formula & system & method & unpaired electrons (charge +3) & unpaired electrons (charge +2) \\
\hline
α-V2O5 & N dopant on an O site (N_O), Wyckoff position 4e at (0.25, 0.57, 1.0) & r²SCAN+rVV10 with HSE06 band edges & 0.00 & 1 \\